Calculated properties

Crystal; Symmetry; System; Theory; Volume [Å³/atom]
MgInBr2Cl; P4/mmm; uniaxial [110] strain of +1%; HSE06; 28.3